compound & symmetry & case & method & remark & result \\
\hline
amorphous indium gallium zinc oxide with an atomic ratio of In:Ga:Zn = 1:3:6 & - & H atom (neighbours Zn at 1.62 Å (which has 3 O), Zn at 1.92 Å (4 O); nearest O at 2.50 and 2.64 Å) at an O vacancy with one H 2.4 Å away (charge 0; as H on metal; the missing O was bonded to 1 Ga and 2 Zn; the metals nearest to the vacant site are Zn at 1.6 Å, Ga at 1.8 Å, Ga at 2.7 Å, Zn at 2.9 Å and Zn at 3.4 Å) & HSE06 on r2SCAN geometries & not checked against measurements; a learned potential made the glass; this form is never the stable one in HSE06 & ¹H isotropic hyperfine coupling constant 32.5 MHz; weakest principal hyperfine coupling to the hydrogen-1 nucleus 29.7 MHz; ¹H A-tensor principal value (middle by absolute value) 30.3 MHz; strongest principal hyperfine coupling to the hydrogen-1 nucleus 37.6 MHz \\
near-interface Ge dangling bond (three O neighbours) with an extra Br, GeO$_2$ on Ge(001) & - & 3.6 Å into the amorphous GeO2 from interface 2 & hybrid DFT (HSE06) & one site in one model; a nearby site is lower; a lower state of another sort isn't counted; the site was built around H, so may be tight; a lower structure may be missing; not checked against measurements & dissociation energy for release of a free Br atom, defect charge q = 0 in both initial and final states 2.59 eV; binding energy referenced to a single Br atom in vacuum (Fermi level midway between the Ge VBM and CBM, positive for exothermic binding) 2.59 eV \\
wurtzite-type ZnO with calcium substituted on 25% of the cation sites & - & (0001) film at +3% biaxial strain, one quasi-random Zn36Ca12O48 cell & r2SCAN+rVV10 & - & Bader charge of Zn (average) 1.27 e; Bader charge of Ca (average) 1.54 e; Bader charge of O (average) -1.34 e \\
amorphous form of Ga$_2$O$_3$ & - & O atom (bonded to 3 Ga; 3.80 Å from the defect) at interstitial H (charge +1; as a hydroxyl; nearest metals Ga at 2.4 Å, Ga at 2.5 Å, Ga at 2.8 Å, Ga at 3.0 Å and Ga at 3.1 Å) & HSE06 on r2SCAN geometries & such values missed their lab check; a learned potential made the glass; includes a lasting rearrangement of the glass & ¹⁷O quadrupolar coupling constant C_Q 5.78 MHz \\
AlN(0001), with NH2 on three in four of the top Al atoms and NH3 on the rest & - & band of the Al-N stretch of NH3 bonded to Al (mixed with the motion of the slab's own bonds; wag of NH2 bonded to Al; 5 modes per cell), 1.0 nm² cell & r2SCAN+rVV10 & the slab has an unscreened polarization field & average length of the stretching bonds 1.931 Å; longitudinal interatomic force constant (Cartesian IFC) of the bond 8.5 eV/Å²; share of the assigned vibration in the band 47 % \\
α-cristobalite SiO$_2$(101) slab bearing 4.9 single silanols (≡Si-OH) per square nanometer of surface & - & band of the rock of CH3 bonded to Hf (the lower in wavenumber of 2 such; one mode per cell) at the reacting site after the step O-H* + HfCp2Me2 → O-Hf(C5H5)2Me* + CH4, 1.6 nm² cell & rev-vdW-DF2 & not checked against measurements; the product may have lower forms; less sure, as it couples to atoms that were held & infrared intensity I$_⊥$ (per cell, field perpendicular to the surface plane) 4.6 km/mol \\
amorphous gallium-zinc oxide (2:1 Ga:Zn) & - & Ga atom (bonded to 4 O; 3.56 Å from the defect) at an O vacancy (charge +2; the missing O was bonded to 2 Ga and 1 Zn; nearest metals Zn at 2.2 Å, Ga at 2.7 Å, Ga at 3.3 Å, Ga at 3.5 Å and Zn at 3.5 Å) & LAK on r2SCAN geometries & such values missed their lab check; a learned potential made the glass & ⁷¹Ga C_Q -11.9 MHz \\
bare Rh(111) surface & - & ordered monolayer of the phosphonic acid C18H39O3P (R-PO(OH)2 → RPO3H* + ½ H2, R = octadecyl), 4.6 molecules per nm², 2 per cell & optB88-vdW on rev-vdW-DF2 geometries & not checked against measurements & monolayer formation energy per molecule from the uncoated substrate and the vapor (negative values favorable) -3.69 eV \\
4H-SiC & P63mc & P on C's site next to interstitial C, on the quasi-cubic site of C, net spin 1 μB at charge +2 and 0 μB at charge +1, in a metastable form at charge +1 & DD-r2SCAN & the pair isn't bound at some charges; such values missed their lab check & vertical emission energy for recombination of a conduction band electron with the defect in charge state +2 1.64 eV; vertical photoionization energy for electron emission from charge state +1 2.72 eV; vertical transition energy for radiative hole capture, initial charge state +1 0.78 eV; vertical valence-band-to-defect transition energy, initial charge +2 1.86 eV \\
H–Si(100)(2×1) with one Si–H bond per dimer atom & - & Cu atom (in C5H12CuNO; bonded to O and N, and to 2 Si of the surface) of the adsorbed product of the step Si-H* + Cu(dmap)2 → Si-Cu(dmap)* + Hdmap (dmap = 1-dimethylamino-2-propoxo), coverage 0.85 per nm² & HSE06 ΔSCF on r2SCAN+rVV10 geometries & not checked against measurements; the product may have lower forms; less sure for a transition metal in a compound & core-level Cu 2p3/2 binding-energy shift (relative to Cu bonded to 2 O and 2 C in gaseous Cu(hfac)(vtms)) -2.15 eV \\
substitutional Mn atom in the topmost atomic layer of the stepped Ru(10$\bar{1}$5) surface & - & - & RPBE on rescaled rev-vdW-DF2 geometries & the same calculation in rev-vdW-DF2 missed its lab check on pure metals & substitutional defect formation energy E$_f$ (μ_Mn from the isolated atom, μ_Ru from the elemental solid) -3.73 eV; E$_{segr}$ from a like site at 3.9 Å depth to this site (negative if exothermic) -0.48 eV \\
CH$_3$CH(CH$_3$)OH* → CH$_3$C(CH$_3$)OH* + H* on acac-precovered Mo(110) (2.3 acac/nm²) & - & 1.75 nm² cell, acac: acetylacetonate & optB88-vdW//rev-vdW-DF2 & the same calculation in rev-vdW-DF2 missed its lab check on clean surfaces' barriers; the layer has a lower arrangement that the search missed; the barrier may be too high, as the path starts above the reactants' lowest state & reaction barrier measured from the adsorbed reactant 1.46 eV; E$_a$,app (from the gas-phase reactant) 0.80 eV \\